Computed values

Q: What does HSE06 hybrid DFT give for the B–vacancy complex (B_Ga–v_N) in wurtzite GaN (P6_3mc, No. 186) (N↑ − N↓ equivalent to 1 μB at q = +2 and 0 μB at q = +1, higher-lying local minimum at q = +1) (remark: one charge is never the lowest (negative U); such energies were too low in their lab check)?
A: The vertical PL energy, conduction band electron captured by the defect at q = +2 is 1.49 eV and the vertical photoionisation energy for hole release from charge state +2 is 1.72 eV.

Q: What does HISS give for a missing Ti atom (v_Ti) in antiferrodistortive SrTiO3 (N↑ − N↓ equivalent to 1 μB at q = -1 and 0 μB at q = -2, higher-lying local minimum at q = -2) (remark: one charge is never the lowest (negative U); depends on the cell's size; may include a distortion of the host itself; such values missed their lab check)?
A: The vertical PL energy, conduction band electron captured by the defect at q = -1 is 0.17 eV, the vertical photoionisation energy for electron release from charge state -2 is 3.33 eV, the vertical emission energy for radiative capture of a hole by the defect in charge state -2 is 0.73 eV and the vertical photoionisation energy for hole release from charge state -1 is 3.89 eV.

Q: What does DD-r2SCAN give for C on Si's site next to a vacancy of N in beta-Si3N4 (P63/m) (on the N site with 3 Si neighbours at a mean 1.74 Å, net spin 1 μB at charge -2 and 0 μB at charge -3, in a metastable form at charge -2) (remark: it has rearranged away from the named sites; the same atoms are lower as another defect; such values missed their lab check)?
A: The vertical PL energy, conduction band electron captured by the defect at q = -2 is 1.48 eV, the vertical photoionisation energy for electron release from charge state -3 is 3.97 eV, the vertical emission energy for radiative capture of a hole by the defect in charge state -3 is 2.98 eV and the vertical photoionisation energy for hole release from charge state -2 is 5.47 eV.

Task: estimate the HISS result for C on the O site (C_O) in sapphire (Al2O3) (N↑ − N↓ equivalent to 0 μB at q = +6 and 1 μB at q = +5, higher-lying local minimum at q = +5) (remark: it has rearranged away from the named sites; one charge is never the lowest (negative U); the same atoms are lower as another defect; an unsure charge correction; such values missed their lab check).
Answer: vertical PL energy, conduction band electron captured by the defect at q = +6 4.06 eV, vertical photoionisation energy for electron release from charge state +5 7.99 eV, vertical emission energy for radiative capture of a hole by the defect in charge state +5 1.46 eV and vertical photoionisation energy for hole release from charge state +6 5.38 eV

Q: What does HSE06 hybrid DFT give for Se on the O site (Se_O) in bixbyite In2O3 (net spin moment: 1 μB for charge +1, 0 μB for charge 0) (remark: one charge is never the lowest (negative U); the host also self-traps holes; such energies were too low in their lab check)?
A: The vertical emission energy for radiative capture of a hole by the defect in charge state 0 is 0.48 eV.

Q: What does r2SCAN meta-GGA give for Mg on Ti's site in anatase TiO2 (I41/amd) (net spin 1 μB at charge +1 and 0 μB at charge 0) (remark: the same atoms are lower as another defect; such energies were too low in their lab check)?
A: The vertical PL energy, conduction band electron captured by the defect at q = +1 is 1.17 eV.

Task: estimate the r2SCAN meta-GGA result for S on the O site (S_O) in HfZrO4 (Pc, No. 7) (at an O site coordinated by 2 Hf and 1 Zr (mean distance 2.11 Å), magnetic moment 1 μB in charge state +3 and 0 μB in charge state +2, metastable configuration in charge state +2) (remark: one charge is never the lowest (negative U); such energies were too low in their lab check).
Answer: vertical PL energy, conduction band electron captured by the defect at q = +3 2.84 eV

Task: estimate the DD-r2SCAN result for Ga on the Zr site (Ga_Zr) in monoclinic ZrO2 (N↑ − N↓ equivalent to 2 μB at q = +1 and 1 μB at q = 0, higher-lying local minimum at q = +1) (remark: the same atoms are lower as another defect; such values missed their lab check).
Answer: vertical PL energy, conduction band electron captured by the defect at q = +1 3.87 eV

Task: estimate the r2SCAN meta-GGA result for the Au–Si complex (Au_Si–Si_i) in diamond cubic Si (Fd-3m, No. 227) (N↑ − N↓ equivalent to 1 μB at q = 0 and 0 μB at q = -1, higher-lying local minimum at q = -1) (remark: it has rearranged away from the named sites; one charge is never the lowest (negative U); one charge would lose its carrier to a band; such energies were too low in their lab check).
Answer: vertical emission energy for radiative capture of a hole by the defect in charge state -1 0.77 eV

Q: What does DD-r2SCAN give for a N interstitial (N_i) in c-BN (net spin moment: 2 μB for charge +1, 1 μB for charge 0) (remark: such values missed their lab check)?
A: The vertical PL energy, conduction band electron captured by the defect at q = +1 is 3.74 eV, the vertical photoionisation energy for electron release from charge state 0 is 5.07 eV, the vertical emission energy for radiative capture of a hole by the defect in charge state 0 is 1.61 eV and the vertical photoionisation energy for hole release from charge state +1 is 2.94 eV.

Task: estimate the HSE06 hybrid DFT result for Cl on the C site adjacent to vanadium on the Si site in 4H-SiC (on the quasi-cubic site of C and the quasi-cubic site of Si, net spin 1 μB at charge +3 and 2 μB at charge +2) (remark: such energies were too low in their lab check).
Answer: vertical PL energy, conduction band electron captured by the defect at q = +3 2.01 eV, vertical photoionisation energy for electron release from charge state +2 3.00 eV, vertical emission energy for radiative capture of a hole by the defect in charge state +2 0.14 eV and vertical photoionisation energy for hole release from charge state +3 1.13 eV

Q: What does DD-r2SCAN give for the Ca–vacancy complex (Ca_Hf–v_O) in baddeleyite-type HfO2 (O site, CN = 3 (Hf), d_avg = 2.08 Å, M = 0 μB (q = +2), 1 μB (q = +1), metastable at q = +2) (remark: may be a broken-symmetry spin state; one charge is never the lowest (negative U); such values missed their lab check)?
A: The vertical PL energy, conduction band electron captured by the defect at q = +2 is 4.46 eV.